Calculated properties

interstitial B at the coincidence interface of Al3Sc(111) with Ti-terminated TiN(111) (one solute atom per 0.87 nm², matched at 1:4 surface cells, rotated by 0°, TiN strained by -3.4% and -3.4%) was studied in r2SCAN (remark: not checked against measurements; an idealized interface, with no sites tried inside the TiN; the conductor would break within itself first), where its free-surface segregation energy from an interstitial site in bulk Al3Sc (negative if bound) (solute on the Al3Sc fracture surface) equals -1.03 eV.
Within r2SCAN, C in an interstitial site at the Al$_{3}$Sc(111)–Ru(0001) coincidence boundary (one solute atom per 0.87 nm², matched at 3:13 surface cells, rotated by 16.1°, Ru strained by 2.7% and 2.7%) (remark: not checked against measurements; an idealized interface, with no sites tried inside the Ru; the conductor would break within itself first) is found to have a free-surface segregation energy from an interstitial site in bulk Al3Sc (negative if bound) (solute on the Ru fracture surface) of -1.25 eV.